HSE06-D3(BJ)//r2SCAN+rVV10 run on (01-12) surface of α-AlF3 at its pentacoordinate site, reaction Al(TMEDA)* + 3 F* → Al vacancy + AlF3(TMEDA)(g) (TMEDA = tetramethylethylenediamine) at a top Al atom (originally bonded to 5 F), cell area 1.92 nm² (remark: not checked against measurements) finished: desorption energy of the etch product = 5.67 eV
ωB97M-V//r2SCAN+rVV10 run on SnO2(110) (rutile, fluorinated, F coverage 9.3 nm⁻²), reaction Sn(hfac)2* + 2 F* → Sn vacancy + SnF2(hfac)2(g) at a top Sn atom (originally bonded to 5 O and 1 F), cell area 1.29 nm² (remark: not checked against measurements; a state may be metastable; crowded by its periodic images; sensitive to the slab's thickness) finished: desorption energy of the etch product = 3.17 eV
rev-vdW-DF2//r2SCAN+rVV10 run on fluorinated α-Al2O3(0001), with 15.3 F per nm², reaction Al(OH)2* + F* → Al vacancy + AlF(OH)2(g) at a top Al atom (originally bonded to 3 O and 3 F), 1.37 nm² cell (remark: not checked against measurements) finished: desorption energy of the etch product = 4.36 eV
r2SCAN+rVV10 run on LaF3(0001), reaction La(CH3COO)* + 2 F* → La vacancy + LaF2(CH3COO)(g) at a top La atom (originally bonded to 9 F), 1.33 nm² cell (remark: not checked against measurements) finished: desorption energy of the etch product = 6.14 eV
rev-vdW-DF2//r2SCAN+rVV10 run on MgCl2(10-14) surface, reaction Mg(DME)* + 2 Cl* → Mg vacancy + MgCl2(DME)(g) (DME = 1,2-dimethoxyethane) at a top Mg atom (originally bonded to 5 Cl), cell area 1.56 nm² (remark: not checked against measurements) finished: desorption energy of the etch product = 2.58 eV
ωB97M-V//r2SCAN+rVV10 run on clean anatase TiO2 (101) slab, reaction Ti(acac)4* + 4 H* (on O) → Ti vacancy holding 4 H + Ti(acac)4(g) at a top Ti atom (originally bonded to 5 O), cell area 1.55 nm² (remark: not checked against measurements; crowded by its periodic images) finished: desorption energy of the etch product = 3.63 eV
ωB97M-V//r2SCAN+rVV10 run on HfF4(100) surface, reaction Hf(THF)* + 4 F* → Hf vacancy + HfF4(THF)(g) at a top Hf atom (originally bonded to 6 F), cell area 1.52 nm² (remark: not checked against measurements) finished: desorption energy of the etch product = 4.40 eV
RPBE//r2SCAN+rVV10 run on CoCl2(10-14) surface, reaction Co(HCOO)2* → Co vacancy + Co(HCOO)2(g) at a top Co atom (originally bonded to 5 Cl), cell area 1.49 nm² (remark: not checked against measurements; its electronic state is in doubt) finished: desorption energy of the etch product = 0.43 eV
r2SCAN+rVV10 run on chlorinated monoclinic HfO2(-111), with 9.2 Cl per nm², reaction Hf(OCH3)* + 3 Cl* → Hf vacancy + HfCl3(OCH3)(g) at a top Hf atom (originally bonded to 4 O and 3 Cl), 1.31 nm² cell (remark: not checked against measurements; includes the strain of a crowded layer; may include a rearrangement of the surface) finished: desorption energy of the etch product = 2.14 eV
ωB97M-V//r2SCAN+rVV10 run on β-ZrF4(100) surface, reaction Zr(CH3)2* + 2 F* → Zr vacancy + ZrF2(CH3)2(g) at a top Zr atom (originally bonded to 6 F), cell area 1.54 nm² (remark: not checked against measurements) finished: desorption energy of the etch product = 3.37 eV
ωB97M-V//r2SCAN+rVV10 run on surface-fluorinated bixbyite In2O3(111) (F coverage: 3.4 atoms/nm²), reaction In(PMe3)* + 3 F* → In vacancy + InF3(PMe3)(g) at a top In atom (originally bonded to 3 O and 3 F), cell area 1.78 nm² (remark: not checked against measurements; a state may be metastable) finished: desorption energy of the etch product = 6.37 eV
HSE06-D3(BJ)//r2SCAN+rVV10 run on LaCl3(10-10) surface, reaction La(CH3COO)* + 2 Cl* → La vacancy + LaCl2(CH3COO)(g) at a top La atom (originally bonded to 8 Cl), cell area 1.96 nm² (remark: not checked against measurements) finished: desorption energy of the etch product = 5.19 eV
r2SCAN+rVV10 run on β-ZrF4(-111), reaction Zr(acac)3* + F* → Zr vacancy + ZrF(acac)3(g) at a top Zr atom (originally bonded to 6 F), 1.80 nm² cell (remark: not checked against measurements) finished: desorption energy of the etch product = 2.85 eV
r2SCAN+rVV10 run on NiCl2(10-14), reaction Ni(CNCH3)* + 2 Cl* → Ni vacancy + NiCl2(CNCH3)(g) at a top Ni atom (originally bonded to 5 Cl), 1.44 nm² cell (remark: not checked against measurements; another spin state is close in energy) finished: desorption energy of the etch product = 3.22 eV
HSE06-D3(BJ)//r2SCAN+rVV10 run on YF3(010) surface, reaction Y(NH3)* + 3 F* → Y vacancy + YF3(NH3)(g) at a top Y atom (originally bonded to 8 F), cell area 1.66 nm² (remark: not checked against measurements) finished: desorption energy of the etch product = 5.73 eV
r2SCAN+rVV10 run on Cu(111) with a single adatom, reaction Cu(Me2amd)* → Cu(Me2amd)(g) (Me2amd = N,N'-dimethylacetamidinate) at the added Cu atom (originally bonded to 3 Cu), cell area 1.37 nm² (remark: not checked against measurements) finished: desorption energy of the etch product = 3.60 eV